DFT results

Li$_{2}$GeTeO$_{6}$ [R3, #146] by r²SCAN => electrons per atom (filled shells, Te 5p) 1.3, band centre from the valence band top (filled shells, Te 5p) -4.78 eV, electrons per atom (filled shells, O 2p) 5.0, band centre from the valence band top (filled shells, O 2p) -1.96 eV
Sc4Zn2GaAl [R-3m] by r²SCAN => electrons per atom (filled shells, Sc 3d) 2.0, band centre from the Fermi level (filled shells, Sc 3d) -1.70 eV, electrons per atom (filled shells, Zn 3d) 9.9, band centre from the Fermi level (filled shells, Zn 3d) -7.40 eV, electrons per atom (filled shells, Ga 4s) 1.3, band centre from the Fermi level (filled shells, Ga 4s) -6.63 eV
Y6Cu2S [P21/c] by r²SCAN => electrons per atom (filled shells, Y 4d) 2.1, band centre from the Fermi level (filled shells, Y 4d) -1.41 eV, electrons per atom (filled shells, Cu 3d) 9.7, band centre from the Fermi level (filled shells, Cu 3d) -3.23 eV, electrons per atom (filled shells, S 3p) 4.6, band centre from the Fermi level (filled shells, S 3p) -5.10 eV
nickel(II) formate dihydrate [P2$_{1}$/c, #14] by r2SCAN+U+rVV10 => electrons per atom (filled shells, O 2p) 4.9, band centre from the valence band top (filled shells, O 2p) -3.65 eV
C$_{10}$H$_{8}$O$_{5}$ [P$\bar{1}$, #2] by r2SCAN+rVV10 => electrons per atom (filled shells, C 2p) 2.6, band centre from the valence band top (filled shells, C 2p) -4.64 eV, electrons per atom (filled shells, H 1s) 0.5, band centre from the valence band top (filled shells, H 1s) -6.76 eV, electrons per atom (filled shells, O 2p) 4.8, band centre from the valence band top (filled shells, O 2p) -4.08 eV
C$_{7}$H$_{17}$Cl$_{3}$NOTa [P$\bar{1}$, #2] by r2SCAN+rVV10 => electrons per atom (filled shells, C 2p) 3.1, band centre from the valence band top (filled shells, C 2p) -4.26 eV, electrons per atom (filled shells, O 2p) 4.6, band centre from the valence band top (filled shells, O 2p) -4.06 eV, electrons per atom (filled shells, Cl 3p) 5.4, band centre from the valence band top (filled shells, Cl 3p) -2.21 eV
CuSbAsTe [R$\bar{3}$m, #166] by r2SCAN+rVV10 => electrons per atom (filled shells, Cu 3d) 9.7, band centre from the Fermi level (filled shells, Cu 3d) -3.09 eV, electrons per atom (filled shells, Sb 5s) 1.8, band centre from the Fermi level (filled shells, Sb 5s) -9.04 eV, electrons per atom (filled shells, Sb 5p) 2.9, band centre from the Fermi level (filled shells, Sb 5p) -3.41 eV
GaSnCl$_{3}$ [R$\bar{3}$, #148] by r2SCAN+rVV10 => electrons per atom (filled shells, Cl 3p) 5.4, band centre from the valence band top (filled shells, Cl 3p) -2.53 eV
gold [Im$\bar{3}$m, #229] by r²SCAN => electrons per atom (filled shells, Au 5d) 9.8, band centre from the Fermi level (filled shells, Au 5d) -4.27 eV
Zr$_{4}$NbNi$_{5}$Sn$_{5}$ [R3m, #160] by r²SCAN => electrons per atom (filled shells, Zr 4d) 3.1, band centre from the Fermi level (filled shells, Zr 4d) -2.78 eV, electrons per atom (filled shells, Nb 4d) 4.3, band centre from the Fermi level (filled shells, Nb 4d) -2.98 eV, electrons per atom (filled shells, Ni 3d) 8.8, band centre from the Fermi level (filled shells, Ni 3d) -2.86 eV
YIn$_{2}$AlS$_{6}$ [C2/c, #15] by r2SCAN+rVV10 => electrons per atom (filled shells, Y 4d) 1.6, electrons per atom (filled shells, In 5s) 0.9, band centre from the valence band top (filled shells, In 5s) -6.01 eV, electrons per atom (filled shells, In 5p) 1.5, electrons per atom (filled shells, Al 3p) 1.6, electrons per atom (filled shells, S 3p) 4.7
CoPdPt$_{2}$O$_{6}$ [Cmmm, #65] by r2SCAN+U => electrons per atom (filled shells, Co 3d) 7.2, band centre from the valence band top (filled shells, Co 3d) -3.49 eV, electrons per atom (filled shells, Pd 4d) 8.5, band centre from the valence band top (filled shells, Pd 4d) -2.62 eV, electrons per atom (filled shells, Pt 5d) 7.7, band centre from the valence band top (filled shells, Pt 5d) -4.30 eV